Simulation summary

Bi2Sb2SeSTe4, ultrathin sheet / DFT-r2SCAN / mixing energy relative to isostructural BiSbSeTe2 and BiSbSTe2 sheets: 1.942 meV per atom